Calculated properties

monoclinic Sn2P2IBr in #8 by GLLB-SC → electron effective mass m* 0.37 m₀